Within a collision-limit estimate on r2SCAN-D4//PBE0-D3(BJ), the gas-phase reaction BCl2(NEt2) → BCl(NEt2) + Cl (remark: not checked against measurements) is found to have a log10 of an upper bound on the high-pressure rate constant in s⁻¹ (200 °C) of -36.1, a log10 of an upper bound on the high-pressure rate constant in s⁻¹ (300 °C) of -26.7 and a log10 of an upper bound on the high-pressure rate constant in s⁻¹ (400 °C) of -20.1. Within a collision-limit estimate on ωB97M-V//PBE0-D3(BJ), the gas-phase reaction Ta(nPr)Cl4 → TaCl4 + nPr (remark: not checked against measurements) is found to have a log10 of an upper bound on the high-pressure rate constant in s⁻¹ (200 °C) of -2.9, a log10 of an upper bound on the high-pressure rate constant in s⁻¹ (300 °C) of 1.1 and a log10 of an upper bound on the high-pressure rate constant in s⁻¹ (400 °C) of 3.9. the gas-phase reaction AlMe2(NEt2) → AlMe(NEt2) + Me was studied in a collision-limit estimate on ωB97M-V//PBE0-D3(BJ) (remark: not checked against measurements), where its log10 of an upper bound on the high-pressure rate constant in s⁻¹ (200 °C) equals -21.6, its log10 of an upper bound on the high-pressure rate constant in s⁻¹ (300 °C) equals -14.6 and its log10 of an upper bound on the high-pressure rate constant in s⁻¹ (400 °C) equals -9.7. the gas-phase reaction TeMe(iBu) → TeMe + iBu was studied in a collision-limit estimate on ωB97M-V//PBE0-D3(BJ) (remark: not checked against measurements; spin-orbit coupling is treated only roughly), where its log10 of an upper bound on the high-pressure rate constant in s⁻¹ (200 °C) equals -4.3, its log10 of an upper bound on the high-pressure rate constant in s⁻¹ (300 °C) equals -0.2 and its log10 of an upper bound on the high-pressure rate constant in s⁻¹ (400 °C) equals 2.7. Within a collision-limit estimate on ωB97M(2)//PBE0-D3(BJ), the gas-phase reaction AsMe2(OiPr) → AsMe2 + OiPr (remark: not checked against measurements) is found to have a log10 of an upper bound on the high-pressure rate constant in s⁻¹ (200 °C) of -15.4, a log10 of an upper bound on the high-pressure rate constant in s⁻¹ (300 °C) of -9.4 and a log10 of an upper bound on the high-pressure rate constant in s⁻¹ (400 °C) of -5.1. Within a collision-limit estimate on CCSD(T)//PBE0-D3(BJ), the gas-phase reaction [SrF2]2 → 2 SrF2 (remark: not checked against measurements) is found to have a log10 of an upper bound on the high-pressure rate constant in s⁻¹ (200 °C) of -13.6, a log10 of an upper bound on the high-pressure rate constant in s⁻¹ (300 °C) of -8.0 and a log10 of an upper bound on the high-pressure rate constant in s⁻¹ (400 °C) of -4.2. Within a collision-limit estimate on ωB97M(2)//PBE0-D3(BJ), the gas-phase reaction Pt(PF3)3 → Pt(PF3)2 + PF3 (remark: not checked against measurements) is found to have a log10 of an upper bound on the high-pressure rate constant in s⁻¹ (200 °C) of 3.7, a log10 of an upper bound on the high-pressure rate constant in s⁻¹ (300 °C) of 6.3 and a log10 of an upper bound on the high-pressure rate constant in s⁻¹ (400 °C) of 8.1. Within a collision-limit estimate on ωB97M(2)//PBE0-D3(BJ), the gas-phase reaction Sn(OEt)2 → Sn(OEt) + OEt (remark: not checked against measurements) is found to have a log10 of an upper bound on the high-pressure rate constant in s⁻¹ (200 °C) of -18.7, a log10 of an upper bound on the high-pressure rate constant in s⁻¹ (300 °C) of -11.9 and a log10 of an upper bound on the high-pressure rate constant in s⁻¹ (400 °C) of -7.2.